Calculated properties

HSE06 predicts that intermetallic Na2Li5Sn4 [R-3m, no. 166] (after r2SCAN structural relaxation) has a ballistic conductance per area (across the (0001) plane) of 0.0470 ×10¹⁵ S/m², a ballistic conductance per area (across the (10-10) plane) of 0.256 ×10¹⁵ S/m², a ballistic conductance per area (across the (11-20) plane) of 0.257 ×10¹⁵ S/m² and a ballistic conductance per area (across the (10-11) plane) of 0.256 ×10¹⁵ S/m². ωB97M-V//ωB97X-D3(BJ) predicts that gaseous MoO2F⁻ (anion of: fluorodioxomolybdenum) has a ground-state spin multiplicity of 1. ωB97X-D3(BJ) gives the reactant-side complex (gas-phase ligand exchange, Ta(CH3)3Cl2 + Si2H6 → TaH(CH3)3Cl + SiH3SiH2Cl) (spin-zero state) an entropy at 298 K and 1 bar relative to the separated reactants of -130.5 J/(mol K) and a total Hirshfeld charge on the first reactant's atoms of 0.03 e. harmonic transition-state theory on optB88-vdW//rev-vdW-DF2 predicts that the decomposition of adsorbed CH3OH to adsorbed CH3 and OH over the Mo/N-terminated (001) surface of β-Mo2N (remark: the same calculation in rev-vdW-DF2 missed its lab check on barriers) has a log10 of the forward rate constant in s⁻¹ (200 °C) of 0.7, a log10 of the forward rate constant in s⁻¹ (300 °C) of 2.9, a log10 of the forward rate constant in s⁻¹ (400 °C) of 4.4, a log10 of the backward rate constant in s⁻¹ (300 °C, per site at unit coverages) of -6.4 and a log10 of the reaction probability per collision from the gas (300 °C) of -4.8. r2SCAN-D4//ωB97X-D3(BJ) predicts that the gas-phase dissociative ionization e⁻ + AlMe2(OPh) → AlMe2 + OPh⁺ + 2 e⁻ (remark: not checked against measurements) has a thermochemical threshold energy at 0 K of 12.89 eV. r2SCAN gives cleavage through a sheet of Ag on Cu sites in the (111) plane of Cu [Fm-3m] (4.52 Ag per nm² or 1 per 4 primitive cells of the plane, neutral cell, cut between atomic planes 2.06 Å apart) a rigid separation energy (at a rigid opening of 0.25 Å) of 0.249 J/m², a rigid separation energy (at a rigid opening of 0.45 Å) of 0.626 J/m², a rigid separation energy (at a rigid opening of 0.65 Å) of 1.018 J/m², a rigid separation energy (at a rigid opening of 0.9 Å) of 1.455 J/m², a rigid separation energy (at a rigid opening of 1.4 Å) of 2.084 J/m² and a rigid separation energy (at a rigid opening of 2.2 Å) of 2.585 J/m². r2SCAN predicts that the P–vacancy complex in tungsten [Im-3m, no. 229] (P adjacent to 14 W) has a shortest P-W distance of 2.74 Å and a distance of P from the nearest ideal W site (a vacated one) of 0.00 Å. scalar-relativistic r2SCAN predicts that an isolated pair of neutral Rh and Pt atoms (lowest electronic state found, the interaction energy over the bare nuclei's repulsion) (remark: not checked against measurements; lacks spin-orbit coupling, which matters here) has a screening function (1.8 Å apart) of 5.07e-05, a screening function (2 Å apart) of -8.84e-05 and a screening function (2.2 Å apart) of -0.000139. optB88-vdW//r2SCAN+rVV10 predicts that the reaction HfI4 → HfI3* + I* at a full inhibitor layer of butylphosphonic acid (bound by BuPO3H2 → PC4H10O3* + ½ H2; 5.7 per nm²), less one molecule per cell, on bare Ru(0001) (1.57 nm² cell) (remark: not checked against measurements; from a constrained structure, not a true saddle; includes a rearrangement of the surface; the inhibitors move aside, over an unknown barrier; the reference layer relaxed to a lower form; the top may be a constrained point on the way into the layer) has a transition-state energy (relative to the separated reactants) of 1.70 eV and a shift of the transition-state energy by the inhibitor (inhibited less uninhibited surface, each at its best site) of 6.34 eV. ωB97M-V/SMD//B3LYP-D4 predicts that the reaction of the OH⁻ anion with Ga(OH)2(H2O)–NH2 (model compound for GaN) that cleaves the Ga–N linkage in water (reactants plus 3 explicit H2O, etchant conc. 1 M, hydrolysis route) (remark: this method missed its lab check; the metal has fewer neighbors than in many solids, so may react far more easily than its film; the metal may hold too few waters; ωB97M-V's barriers on metals are below measured ones) has a Gibbs energy barrier at 25 °C (largest rise from the reactants or any minimum reached first) of 4.1 kJ/mol and a log10 of the Eyring rate per bond in s⁻¹ (25 °C, 1 mol/L of etchant) of 12.1. rev-vdW-DF2//r2SCAN+rVV10 predicts that MoO2Cl2 adsorbed on a full inhibitor layer of (3-aminopropyl)triethoxysilane (bound by APTES + H* → SiC7H18NO2* + C2H6O; 1.4 per nm²), less one molecule per cell, on amorphous SiO2 with 4.1 OH per nm² (1.45 nm² cell) (remark: not checked against measurements; one patch of a glass that a learned potential made; the slab has a lower form) has a molecular adsorption energy (negative if bound) of -0.93 eV. ωB97M-V/C-PCM//B3LYP-D4 gives Si–N bond cleavage in SiH(NH2)2–NHSiH3 (cluster model of H-rich nitride or polysilazane) by HF with H3O⁺ in aqueous solution (3 further explicit waters, etchant at 1 mol/L, its parts already together, a second alternative to the lowest path found, associative path) (remark: this method missed its lab check; ωB97M-V's Si-N barriers are far below those from measured etch rates) a Gibbs energy barrier at 25 °C (largest rise from the reactants or any minimum reached first) of 33.0 kJ/mol. HSE06 on r2SCAN geometries gives a Ga atom (with a share of the trapped electrons; neighbours O at 1.87, 1.92 and 2.12 Å; nearest metal In at 2.72 Å; 1.56 Å from the defect) at an O vacancy holding one H (charge -1; as H on metal; the missing O was bonded to 3 In and 1 Ga; nearest metals Ga at 1.6 Å, In at 2.2 Å, In at 2.4 Å, In at 2.5 Å and Ga at 3.4 Å) in a-In–Ga–Zn–O with cation ratio In:Ga:Zn = 2:1:2 (remark: such values missed their lab check; a learned potential made the glass; it may ionize in a larger cell; metals trap two of the electrons, and in HSE06 such forms are almost never as stable as charge +1; includes a lasting rearrangement of the glass) a quadrupole coupling C_Q of ⁷¹Ga of 29.7 MHz and a field-gradient asymmetry η of 0.83. r2SCAN gives brittle cleavage parallel to the (10-10) crystallographic plane of tungsten carbide [P-6m2, no. 187] (WC prototype, cleavage through the 1.68 Å interlayer gap, complementary C and W terminations) a traction (at a rigid opening of 1.05 Å) of 49.0 GPa, a traction (at a rigid opening of 1.4 Å) of 31.1 GPa, a traction (at a rigid opening of 1.9 Å) of 11.0 GPa, a traction (at a rigid opening of 2.6 Å) of 2.18 GPa and a traction (at a rigid opening of 3.6 Å) of 0.51 GPa. r2SCAN predicts that a Zn atom (bonded to 4 O; 2.91 Å from the defect) at an O vacancy holding one H (charge +1; as H on metal; the missing O was bonded to 3 In and 1 Zn; nearest metals Zn at 1.6 Å, In at 2.1 Å, In at 2.6 Å, Zn at 3.0 Å and In at 3.0 Å) in a-In–Ga–Zn–O with cation ratio In:Ga:Zn = 5:1:3 (remark: such values missed their lab check; a learned potential made the glass) has a quadrupole coupling C_Q of ⁶⁷Zn of -19.4 MHz and a field-gradient asymmetry η of 0.48. HSE06 on r2SCAN geometries gives an O atom (bonded to 3 Ga at 1.83 to 2.19 Å) (the lower in coupling of 2 such) in amorphous Ga2O3 (defect-free, quenched sample 3) (remark: such values missed their lab check; a learned potential made the glass) a quadrupole coupling C_Q of ¹⁷O of 4.49 MHz. r2SCAN ΔSCF predicts that substitutional fluorine on the oxygen site neighboring substitutional silicon on the indium site in bixbyite indium(III) oxide (charge +2, on the In site with 6 O at 2.13 to 2.23 Å, atom: O with 1 Si at 1.69 Å and 2 In at 2.32 to 2.49 Å, 1.7 Å from the defect) (remark: such values missed their lab check) has a core-level O 1s binding-energy shift (relative to the perfect crystal) of 1.27 eV, an initial-state part of the O 1s shift (relative to the perfect crystal) of 0.90 eV and a final-state (screening) part of the O 1s shift (relative to the perfect crystal) of 0.37 eV. HSE06 on r2SCAN+rVV10 geometries gives the 180-degree domain wall lying in (010) in ferroelectric Pca21 Hf0.929La0.036Ta0.036O2 (tetragonal pattern flipped at the wall, polar layers unshifted, local structure as in the Pbca phase, one random solid-solution snapshot, N = 168 sites) (remark: not checked against measurements) a wall energy of -35 mJ/m². r2SCAN predicts that the (111) coherent twin boundary in boron arsenide [F-43m, no. 216] (rotation twin, n = 2×10²⁰ cm⁻³) (remark: not checked against measurements) has a fault energy of 20.2 mJ/m². HSE06 on r2SCAN geometries gives an O atom (bonded to 1 In and 2 Ga; 2.79 Å from the defect) at an O vacancy holding two H (charge +2; as one H on metal and a hydroxyl; the missing O was bonded to 1 In, 1 Ga and 2 Zn; nearest metals Ga at 1.8 Å, In at 2.1 Å, Zn at 2.4 Å, Zn at 2.5 Å and In at 3.5 Å) in InGaZnO4 (amorphous, quench rate = 270 K/ps) (remark: such values missed their lab check; a learned potential made the glass) a quadrupole coupling C_Q of ¹⁷O of 5.77 MHz. CCSD(T)//ωB97X-D3(BJ) gives gaseous RhF2Cl (name: chlorodifluororhodium) (remark: not checked against measurements; a ground state's spin is unsure) an adiabatic electron affinity of 3.69 eV and an anion vertical detachment energy of 4.01 eV. rev-vdW-DF2 predicts that solid W(C3H6N2)(CO)5 (C3H6N2 has SMILES [C-]1=[NH+]CCN1) (P-1 phase, molecular solid, 2 formula units in each primitive cell) has a density of 2.427 g/cm³ and a lowest optical phonon wavenumber at Γ of 27 cm-1. rev-vdW-DF2 predicts that an atom of chlorine bound to the silicon-terminated (111) face of CoSi2 already covered with 5.4 SiCl units per square nanometer (periodic surface cell of 1.12 square nanometres) has a shortest bond from adsorbate Cl to surface Si of 2.19 Å and a shortest bond from adsorbate Cl to surface Co of 2.44 Å. r2SCAN+rVV10 gives one argon atom on suspended graphene containing a single carbon vacancy (at the transition state for permeation) a distance from the sheet's mid-plane of 0.05 Å, a lateral distance from the defect's centre of 0.20 Å, a Bader charge of Ar of 0.19 e, a shortest distance from the guest Ar to the sheet's C of 1.87 Å, a widening of the opening (mean in-plane move of the nearest atoms away from the guest) of 0.39 Å and a largest displacement of an atom of the sheet of 1.06 Å. r2SCAN gives gold at an interstitial site in beta-silicon nitride [P63/m, no. 176] (net spin moment: 0 μB for charge +1, 1 μB for charge 0) (remark: this method missed its lab check) a transition level above valence band (+1/0) of 2.51 eV and a transition level below conduction band (+1/0) of 2.48 eV. r2SCAN+rVV10 gives the reaction O-H* + HfCl4 → O-HfCl3* + HCl at a full inhibitor layer of 3-hexyne (bound by hexyne + H* → C6H11*; 2.7 per nm²) on amorphous MoO3 slab with a surface OH density of 4.1 per nm², modeling the native oxide on molybdenum (1.46 nm² periodic slab model) (remark: not checked against measurements; one patch of a glass that a learned potential made) a reaction energy (from the separated reactants to the separated products) of 0.57 eV. scalar-relativistic CCSD(T) gives a pair of neutral He and Se atoms in vacuum (lowest-energy electronic solution found, head-on encounter, energy as E_CM) (remark: not checked against measurements) a distance of closest approach (at 1000 eV) of 0.2336 Å and a distance of closest approach (at 3000 eV) of 0.1336 Å. rev-vdW-DF2 gives C-doped Nb(110) (one substitutional C in the topmost layer) (C shifts off the site during geometry optimization) a height of C above the clean surface's top atoms of -0.77 Å, a displacement of C from the lattice site of 1.26 Å, a distance from C to the nearest Nb of 2.14 Å, a Bader charge of C of -1.52 e and a largest displacement of a host atom of 0.27 Å. harmonic transition-state theory on rev-vdW-DF2 gives the elementary step *SiCl3OC(CH3)(CHC(CH3)(O)) → *acac + *SiCl3 over IrSi(011) (Si-terminated, cell with b < a < c) (acac: acetylacetonate) (remark: this method missed its lab check on barriers) a log10 of the backward rate constant in s⁻¹ (300 °C, per site at unit coverages) of -7.7 and a log10 of the reaction probability per collision from the gas (300 °C) of -1.7. r2SCAN + T-matrix and Boltzmann transport predicts that substitutional zinc on the cadmium site in zinc blende cadmium telluride (neutral defects at 1e20 cm⁻³) (remark: this method missed its lab check; a lower structure may have been missed; this charge state may not be the stable one) has a reduction of the lattice thermal conductivity at 300 K of 8.8 % and an added thermal resistivity at 300 K of 16 m K/kW. r2SCAN+rVV10 gives Ti(OiPr)4 adsorbed on hydroxylated monoclinic ZrO2(-111), with 4.5 bridging OH per nm² (associative (non-dissociative) adsorption at 0.56 nm⁻²) (remark: not checked against measurements; a bond of the surface opens) an adsorption energy (negative if bound) of -3.20 eV. HSE06 predicts that substitutional boron on the oxygen site in magnesium oxide [Fm-3m, no. 225] has a highest stable charge of 5 e and a lowest stable charge of -2 e.